Relaxed structures from a DFT study of interstitial O near the interface of amorphous Al2O3 on monolayer MoS2

They can include metastable forms and reference structures, such as a clean host or a free molecule. Learned potentials proposed many of the starting structures, and made any amorphous part.

A periodic cell (Al60H8Mo16O95S32, charge -2), relaxed in HSE06+D3(BJ):
211
Lattice="12.6898 0 0 0 10.9897 0 0 0 19.6064" pbc="T T T"
S 11.51 4.705 1.643
S 0.403 7.438 1.61
S 3.595 7.391 1.597
S 1.996 10.205 1.602
S 3.626 1.934 1.676
S 6.742 1.942 1.699
S 0.386 1.973 1.688
S 9.907 1.964 1.663
S 1.996 4.671 1.657
S 5.169 4.696 1.658
S 8.332 4.73 1.667
S 6.739 7.503 1.726
S 9.895 7.469 1.661
S 5.22 10.211 1.684
S 8.294 10.197 1.72
S 11.459 10.206 1.651
Mo 3.595 9.242 3.056
Mo 0.393 9.277 3.135
Mo 1.998 1.038 3.166
Mo 11.502 1.039 3.193
Mo 8.344 1.053 3.221
Mo 0.404 3.801 3.204
Mo 3.588 3.776 3.2
Mo 6.755 3.805 3.204
Mo 9.928 3.807 3.194
Mo 1.996 6.526 3.152
Mo 5.144 6.521 3.2
Mo 11.51 6.544 3.164
Mo 8.338 6.55 3.219
Mo 9.929 9.289 3.214
Mo 5.188 1.001 3.274
Mo 6.718 9.338 3.318
S 2.035 10.153 4.61
S 0.414 1.949 4.717
S 3.556 1.935 4.722
S 9.939 1.979 4.726
S 2.001 4.72 4.725
S 5.156 4.696 4.741
S 8.346 4.712 4.743
S 11.514 4.742 4.712
S 0.418 7.457 4.68
S 3.572 7.488 4.696
S 9.945 7.455 4.732
S 11.544 10.195 4.72
S 6.772 2.002 4.751
S 6.723 7.435 4.775
S 8.385 10.217 4.777
S 5.314 10.319 5.095
O 6.116 10.832 6.411
H 2.001 10.592 6.591
H 8.28 7.018 6.781
H 9.041 1.669 6.978
H 3.219 2.254 7.339
O 11.4 3.402 7.332
O 2.245 2.543 7.413
O 2.277 10.822 7.492
O 4.72 1.999 7.685
O 11.653 6.479 7.683
O 8.503 6.84 7.703
O 10.575 9.055 7.672
O 12.36 0.552 7.841
O 9.443 1.491 7.83
O 0.767 8.799 7.86
Al 5.416 0.416 7.984
O 6.614 4.494 8.019
Al 11.216 1.908 8.129
O 3.836 4.709 8.132
Al 12.007 4.791 8.106
O 1.067 5.246 8.071
Al 10.238 7.457 8.165
Al 12.025 9.78 8.214
Al 1.35 1.219 8.272
Al 0.78 7.05 8.29
O 2.722 7.471 8.312
Al 5.23 3.521 8.385
O 4.515 9.805 8.425
Al 2.19 3.968 8.5
Al 2.553 9.283 8.456
Al 7.106 6.013 8.585
O 5.608 7.07 8.58
Al 3.962 6.338 8.773
O 6.79 0.932 9.021
Al 8.502 1.242 9.34
O 0.517 2.666 9.251
Al 5.529 8.68 9.356
O 2.358 0.991 9.719
O 11.581 4.713 9.837
O 10.86 1.821 9.885
O 10.108 7.099 9.864
O 0.229 7.209 9.99
O 12.045 9.818 10.003
O 9.363 10.909 10.131
O 5.218 3.274 10.168
O 2.62 3.675 10.182
O 6.929 9.23 10.208
O 2.179 9.519 10.224
O 7.602 6.093 10.283
O 3.701 6.085 10.53
O 7.985 2.417 10.565
Al 11.818 3.136 10.633
O 4.935 0.347 10.678
Al 1.643 2.282 10.683
Al 11.528 6.283 10.718
Al 11.204 0.195 10.782
Al 6.116 1.764 10.76
O 4.676 8.475 10.874
Al 0.584 8.741 10.885
Al 3.201 10.976 10.91
Al 3.992 4.367 11.096
Al 8.255 9.973 11.072
Al 8.94 7.032 11.278
O 0.097 0.877 11.392
Al 3.417 7.51 11.617
Al 6.838 5.513 11.746
Al 5.637 9.906 11.715
O 0.503 3.16 11.845
O 9.2 8.709 11.811
O 7.148 0.026 12.022
Al 8.827 3 11.97
O 10.553 3.411 11.968
O 10.236 6.108 12.061
O 1.745 7.824 12.115
O 2.608 1.572 12.18
O 12.559 5.604 12.228
O 5.323 4.867 12.258
O 12.055 8.334 12.301
O 3.816 10.124 12.447
O 10.623 10.738 12.47
O 5.913 2.172 12.562
O 7.723 4.215 12.607
O 2.864 4.307 12.638
O 7.741 6.696 12.697
Al 0.73 1.468 12.91
Al 10.938 4.811 13.036
Al 10.555 9.025 12.999
Al 0.995 4.352 13.085
Al 0.442 7.075 13.103
O 8.836 1.732 13.16
O 6.196 8.946 13.158
O 3.991 7.065 13.302
Al 7.107 1.15 13.555
Al 3.181 2.625 13.616
Al 6.093 3.699 13.627
Al 10.315 0.967 13.669
Al 3.095 10.758 13.849
O 1.365 10.952 13.784
Al 3.374 5.525 13.98
Al 8.119 5.615 14.041
O 11.979 1.477 14.076
O 1.459 2.784 14.142
O 1.537 5.803 14.121
Al 4.858 8.38 14.115
O 12.168 4.261 14.28
O 9.639 4.689 14.259
O 4.345 3.784 14.446
O 9.461 8.557 14.426
O 3.715 1.21 14.645
O 12.069 7.069 14.634
O 6.569 5.14 14.738
Al 7.44 9.072 14.697
O 6.885 2.517 14.768
O 6.923 10.831 14.765
O 3.629 9.451 14.938
O 11.687 9.674 14.886
Al 0.235 10.866 15.101
O 9.754 0.348 15.168
Al 12.574 2.751 15.367
O 5.979 8.189 15.449
Al 0.037 5.56 15.629
O 8.47 6.462 15.648
Al 10.126 7.045 15.684
O 3.624 5.766 15.773
Al 9.899 4.262 15.986
Al 12.517 8.293 15.966
Al 10.009 9.707 15.968
O 10.783 2.733 16.202
Al 4.414 4.237 16.2
O 1.124 9.535 16.154
O 0.482 1.216 16.251
Al 4.063 1.345 16.39
O 10.993 5.587 16.352
O 8.223 9.536 16.363
Al 7.015 2.662 16.527
O 0.656 4.035 16.457
Al 7.091 5.415 16.517
Al 2.847 9.456 16.505
Al 9.834 1.304 16.636
O 0.946 6.914 16.579
Al 7.049 10.924 16.595
O 8.329 4.04 16.727
O 10.868 8.256 16.722
O 5.723 1.23 16.838
O 3.344 2.93 16.783
O 5.905 3.997 16.987
O 8.145 1.349 17.095
Al 2.62 6.531 17.067
Al 5.551 7.991 17.136
O 2.974 0.131 17.193
O 3.615 8.052 17.278
O 10.553 10.893 17.424
Al 1.962 3.744 17.585
O 6.311 6.559 17.582
Al 1.335 0.734 17.689
O 5.94 9.687 17.666
H 11.309 10.751 18.021
O 2.612 5.21 18.157
H 5.574 10.064 18.471
O 1.529 2.303 18.556
O 0.299 10.72 18.606
H 1.055 2.329 19.41
H 0.556 10.296 19.424

A periodic cell (Al60H8Mo16O95S32, charge +1, net moment 1 μB), relaxed in HSE06+D3(BJ):
211
Lattice="12.6898 0 0 0 10.9897 0 0 0 19.6064" pbc="T T T"
S 3.143 2.362 1.542
S 6.319 2.361 1.529
S 9.504 2.358 1.546
S 4.721 5.08 1.513
S 7.914 5.079 1.511
S 11.091 5.099 1.549
S 12.67 7.848 1.53
S 3.126 7.853 1.515
S 6.318 7.852 1.527
S 9.516 7.867 1.511
S 4.711 10.62 1.508
S 7.932 10.623 1.506
S 12.646 2.37 1.617
S 1.549 5.099 1.576
S 1.574 10.595 1.56
S 11.066 10.604 1.554
Mo 4.699 6.914 3.035
Mo 7.941 6.918 3.026
Mo 6.323 9.733 3.02
Mo 1.568 1.443 3.088
Mo 4.729 1.446 3.065
Mo 7.908 1.445 3.064
Mo 11.069 1.433 3.103
Mo 3.152 4.186 3.084
Mo 6.318 4.196 3.059
Mo 9.492 4.194 3.075
Mo 12.66 4.203 3.127
Mo 1.563 6.942 3.076
Mo 11.08 6.943 3.064
Mo 3.164 9.67 3.068
Mo 9.486 9.687 3.071
Mo 12.653 9.674 3.068
S 6.323 7.869 4.446
S 3.162 2.351 4.608
S 6.318 2.367 4.598
S 9.478 2.364 4.61
S 12.666 2.351 4.636
S 1.577 5.12 4.631
S 4.742 5.113 4.604
S 7.899 5.118 4.597
S 11.06 5.132 4.61
S 3.163 7.843 4.607
S 9.486 7.85 4.59
S 12.662 7.852 4.606
S 1.562 10.571 4.571
S 4.751 10.601 4.595
S 7.893 10.604 4.598
S 11.07 10.58 4.617
O 6.33 7.914 5.917
H 1.543 0.181 6.632
H 7.82 7.795 6.925
H 2.902 2.931 7.34
H 8.82 2.943 7.261
O 11.049 4.139 7.33
O 1.928 3.227 7.351
O 1.945 0.49 7.451
O 10.226 9.743 7.65
O 11.309 7.194 7.703
O 12.026 1.244 7.838
O 4.383 2.635 7.79
O 8.173 7.522 7.787
O 9.159 2.349 7.932
O 0.418 9.499 7.868
O 6.293 5.153 8.05
O 3.497 5.38 8.143
Al 11.665 5.514 8.139
O 0.731 5.947 8.071
Al 1.029 1.9 8.222
Al 9.884 8.16 8.214
Al 11.662 10.477 8.237
Al 11.011 2.684 8.257
Al 0.438 7.751 8.326
O 2.386 8.172 8.334
Al 4.899 4.203 8.441
Al 1.837 4.639 8.495
Al 2.192 9.974 8.502
O 4.197 10.494 8.462
Al 6.773 6.676 8.642
Al 4.814 1.215 8.727
O 5.256 7.721 8.659
Al 3.602 7.006 8.808
O 6.482 1.692 9.15
O 0.155 3.352 9.155
Al 8.197 2.033 9.417
Al 5.167 9.324 9.408
O 2.023 1.705 9.671
O 11.225 5.457 9.87
O 9.77 7.842 9.921
O 10.588 2.551 10.01
O 12.589 7.926 10.02
O 11.681 10.515 10.017
O 9.024 0.672 10.17
O 4.884 3.977 10.225
O 2.245 4.346 10.184
O 7.26 6.788 10.345
O 6.525 9.972 10.263
O 1.819 10.258 10.256
O 4.513 1.145 10.529
O 3.323 6.758 10.557
Al 1.224 2.957 10.658
O 7.674 3.196 10.659
Al 10.907 0.903 10.836
Al 11.385 3.947 10.755
Al 11.184 7.041 10.775
Al 5.859 2.529 10.886
O 4.298 9.17 10.929
Al 0.24 9.462 10.922
Al 2.779 0.752 10.974
Al 3.623 5.044 11.127
Al 7.881 10.732 11.081
Al 8.579 7.76 11.328
O 12.558 1.503 11.403
Al 3.067 8.159 11.663
O 0.121 3.847 11.845
Al 6.481 6.23 11.812
O 8.803 9.457 11.84
Al 5.284 10.57 11.76
O 6.713 0.801 12.004
Al 8.474 3.747 12.095
O 10.176 4.193 12.066
O 9.897 6.882 12.129
O 2.26 2.277 12.165
O 1.41 8.548 12.156
O 4.962 5.575 12.297
O 12.215 6.313 12.259
O 11.703 9.031 12.316
O 3.562 10.963 12.446
O 10.309 0.452 12.506
O 5.536 2.897 12.642
O 7.351 4.94 12.714
O 2.512 4.991 12.658
O 7.386 7.417 12.759
Al 0.42 2.144 12.935
Al 10.188 9.716 13.001
Al 0.644 5.043 13.102
Al 10.589 5.593 13.12
Al 0.11 7.783 13.137
O 8.485 2.42 13.218
O 5.86 9.651 13.204
O 3.655 7.745 13.345
Al 6.743 1.871 13.627
Al 2.848 3.327 13.626
Al 9.979 1.659 13.713
Al 5.737 4.434 13.695
O 1.07 0.65 13.832
Al 2.804 0.465 13.89
Al 3.027 6.207 14.028
O 11.656 2.164 14.091
O 1.118 3.475 14.144
Al 7.75 6.356 14.124
O 1.2 6.494 14.149
Al 4.556 9.024 14.17
O 11.826 4.972 14.314
O 9.288 5.452 14.331
O 3.989 4.5 14.485
O 9.133 9.271 14.465
O 3.392 1.924 14.674
O 11.745 7.777 14.667
O 6.605 0.541 14.805
O 6.532 3.24 14.832
O 6.2 5.871 14.829
Al 7.132 9.769 14.753
O 3.301 10.118 14.947
O 11.38 10.379 14.947
Al 12.595 0.6 15.124
O 9.44 1.05 15.221
Al 12.239 3.463 15.386
O 5.676 8.864 15.499
Al 12.404 6.274 15.659
O 8.116 7.201 15.731
O 3.283 6.465 15.833
Al 9.784 7.753 15.754
Al 9.57 4.981 16.043
Al 12.189 9.007 15.991
Al 9.691 10.416 16.014
O 10.454 3.448 16.229
Al 4.109 4.95 16.235
O 0.153 1.933 16.273
O 0.786 10.278 16.288
Al 3.748 2.068 16.416
O 10.67 6.303 16.407
O 7.905 10.247 16.42
O 0.334 4.745 16.475
Al 2.532 10.152 16.523
Al 6.734 0.648 16.636
Al 6.689 3.382 16.59
Al 6.759 6.14 16.605
O 0.626 7.64 16.611
Al 9.505 2.025 16.673
O 3.033 3.648 16.833
O 8.002 4.762 16.796
O 10.547 8.97 16.777
O 5.399 1.937 16.895
O 7.821 2.067 17.145
O 5.577 4.713 17.072
Al 2.288 7.236 17.119
O 2.679 0.83 17.216
Al 5.234 8.703 17.186
O 3.295 8.763 17.331
O 10.219 0.638 17.499
Al 1.634 4.455 17.601
Al 1.023 1.405 17.678
O 5.986 7.282 17.692
O 5.622 10.409 17.7
H 10.994 0.554 18.071
O 2.231 5.928 18.238
H 5.047 10.879 18.305
O 1.191 2.991 18.559
O 0.046 0.505 18.787
H 0.094 10.541 18.779
H 0.605 3.025 19.326

A periodic cell (Al60H8Mo16O94S32), relaxed in r2SCAN+rVV10:
210
Lattice="12.6898 0 0 0 10.9897 0 0 0 19.6064" pbc="T T T"
S 4.401 0.934 1.507
S 7.578 0.934 1.502
S 10.751 0.941 1.521
S 2.832 3.708 1.51
S 5.993 3.687 1.49
S 9.17 3.68 1.502
S 12.333 3.7 1.526
S 4.401 6.442 1.497
S 7.577 6.43 1.492
S 10.751 6.44 1.506
S 1.229 6.455 1.524
S 2.814 9.186 1.527
S 5.983 9.18 1.503
S 9.166 9.187 1.498
S 12.336 9.176 1.543
S 1.249 0.936 1.567
Mo 7.578 8.269 3.046
Mo 2.834 0.023 3.092
Mo 5.992 0.024 3.063
Mo 9.161 0.023 3.068
Mo 12.325 0.027 3.087
Mo 1.25 2.794 3.073
Mo 4.414 2.775 3.058
Mo 7.576 2.771 3.054
Mo 10.75 2.771 3.077
Mo 2.824 5.535 3.065
Mo 5.986 5.516 3.052
Mo 9.165 5.514 3.054
Mo 12.336 5.534 3.076
Mo 1.232 8.271 3.094
Mo 4.409 8.263 3.071
Mo 10.735 8.265 3.072
S 4.419 0.949 4.631
S 7.574 0.944 4.621
S 10.736 0.944 4.639
S 1.226 0.962 4.617
S 2.843 3.708 4.612
S 5.993 3.688 4.615
S 9.156 3.686 4.621
S 12.35 3.695 4.622
S 1.234 6.438 4.643
S 4.414 6.433 4.627
S 7.574 6.435 4.596
S 10.732 6.432 4.622
S 2.829 9.177 4.646
S 6 9.18 4.62
S 9.147 9.179 4.622
S 12.317 9.181 4.642
H 1.733 10.842 6.582
H 8.168 7 6.776
H 8.871 2.403 7.139
H 2.99 2.534 7.315
O 11.111 3.773 7.334
O 2.077 0.099 7.449
O 2.013 2.831 7.359
O 10.33 9.375 7.65
O 11.431 6.827 7.723
O 8.312 7.072 7.735
O 12.13 0.863 7.822
O 4.481 2.244 7.781
O 9.246 1.903 7.871
O 0.535 9.112 7.881
O 6.411 4.765 8.028
O 3.613 4.985 8.12
Al 11.762 5.132 8.134
O 0.835 5.553 8.078
Al 1.124 1.504 8.215
Al 11.068 2.286 8.202
Al 10.001 7.79 8.212
Al 11.777 10.095 8.222
Al 0.549 7.36 8.322
O 2.504 7.773 8.322
Al 5.012 3.81 8.415
O 4.325 10.09 8.447
Al 1.949 4.253 8.483
Al 2.308 9.574 8.478
Al 6.9 6.279 8.632
O 5.388 7.335 8.605
Al 4.928 0.815 8.697
Al 3.728 6.612 8.779
O 6.595 1.286 9.126
O 0.243 2.971 9.176
Al 8.313 1.63 9.389
Al 5.304 8.929 9.394
O 2.117 1.31 9.667
O 11.321 5.075 9.869
O 9.865 7.481 9.922
O 10.649 2.161 9.963
O 0.014 7.535 10.027
O 11.789 10.126 10.008
O 9.13 0.266 10.16
O 5.006 3.596 10.209
O 2.363 3.957 10.173
O 1.944 9.858 10.247
O 7.366 6.413 10.337
O 6.667 9.555 10.264
O 4.622 0.755 10.509
O 3.455 6.367 10.537
O 7.778 2.793 10.641
Al 1.335 2.576 10.651
Al 11.502 3.536 10.712
Al 10.987 0.51 10.818
Al 11.288 6.654 10.775
Al 5.961 2.134 10.874
O 4.427 8.768 10.917
Al 0.349 9.077 10.92
Al 2.891 0.362 10.964
Al 3.736 4.653 11.123
Al 8.007 10.333 11.102
Al 8.688 7.39 11.345
O 12.633 1.129 11.387
Al 3.184 7.764 11.654
O 0.229 3.463 11.841
Al 6.584 5.839 11.804
Al 5.397 10.16 11.77
O 8.932 9.074 11.886
O 6.817 0.399 12.009
Al 8.578 3.354 12.076
O 10.29 3.78 12.052
O 9.991 6.47 12.121
O 2.365 1.888 12.153
O 1.528 8.157 12.16
O 5.064 5.181 12.302
O 12.32 5.93 12.265
O 11.816 8.65 12.328
O 3.674 10.568 12.441
O 10.402 0.082 12.503
O 5.622 2.5 12.64
O 7.452 4.544 12.703
O 2.617 4.604 12.655
O 7.484 7.028 12.762
Al 0.505 1.758 12.924
Al 0.746 4.654 13.104
Al 10.687 5.185 13.118
Al 0.221 7.397 13.15
Al 10.329 9.358 13.074
O 8.566 2.037 13.216
O 5.963 9.241 13.217
O 3.765 7.344 13.344
Al 6.831 1.472 13.639
Al 2.951 2.925 13.629
Al 10.064 1.284 13.717
Al 5.83 4.041 13.706
O 1.162 0.252 13.797
Al 2.9 0.052 13.889
Al 3.128 5.813 14.041
O 11.747 1.778 14.087
O 1.22 3.078 14.146
Al 7.846 5.965 14.131
O 1.303 6.101 14.162
Al 4.66 8.614 14.192
O 11.923 4.572 14.32
O 9.38 5.048 14.336
O 4.078 4.102 14.506
O 9.204 8.869 14.496
O 3.478 1.514 14.684
O 11.839 7.371 14.676
O 6.686 0.14 14.82
O 6.621 2.844 14.842
O 6.293 5.479 14.829
Al 7.231 9.362 14.776
O 11.442 9.971 14.891
O 3.414 9.72 14.959
Al 0.005 0.167 15.104
O 9.51 0.655 15.216
Al 12.332 3.05 15.393
O 5.772 8.456 15.528
Al 12.487 5.865 15.68
O 3.375 6.078 15.847
O 8.196 6.803 15.75
Al 9.862 7.357 15.782
Al 12.28 8.592 16.003
Al 9.762 10.025 16.043
Al 9.652 4.574 16.058
O 10.541 3.041 16.236
O 0.893 9.832 16.166
O 0.24 1.505 16.267
Al 4.163 4.545 16.273
Al 3.813 1.649 16.437
O 10.751 5.901 16.421
O 0.415 4.334 16.49
Al 2.615 9.744 16.529
O 7.98 9.848 16.452
Al 6.766 2.983 16.608
Al 6.835 5.743 16.621
O 0.702 7.218 16.644
Al 6.804 0.247 16.661
Al 9.587 1.618 16.686
O 8.08 4.362 16.806
O 10.642 8.58 16.782
O 5.471 1.543 16.905
O 3.092 3.226 16.852
O 5.65 4.316 17.077
Al 2.373 6.832 17.145
O 2.73 0.419 17.24
O 7.899 1.666 17.156
Al 5.311 8.303 17.219
O 3.375 8.359 17.347
O 10.291 0.215 17.488
Al 1.703 4.039 17.633
Al 1.072 1.003 17.713
O 6.067 6.88 17.716
O 5.672 10.024 17.705
H 11.092 0.072 18.036
O 2.345 5.502 18.243
H 5.133 10.489 18.354
O 1.209 2.589 18.583
O 0 10.983 18.592
H 0.169 10.287 19.23
H 0.613 2.711 19.34
